Computed values

Crystal, Case, Method, Remark, Heat of reaction ΔH at 298 K [kJ/mol]
"Ru(cod)(CO)2 + CH4 → RuH(CH3)(cod)(CO)2 (gas phase, oxidative addition)", "cod: 1,5-cyclooctadiene", r²SCAN-D4//ωB97X-D3(BJ), the same calculation in ωB97M-V missed its lab check on transition metals' reaction enthalpies, 8.1
gas-phase reaction Ir(cod)Cp + N2H4 → Ir(NH2NH)(cod) + CpH, "cod: 1,5-cyclooctadiene", r²SCAN-D4//ωB97X-D3(BJ), the same calculation in ωB97M-V missed its lab check on transition metals' reaction enthalpies, 125.4
the gas-phase ligand exchange NbHF4 + BH3 → NbH2F3 + BH2F, -, PW6B95-D3(BJ)//ωB97X-D3(BJ), not checked against measurements, 19.0
the gas-phase insertion Ga(CH3)3 + SiHCl → Ga(SiHClCH3)(CH3)2, -, r²SCAN-D4//ωB97X-D3(BJ), -, -232.3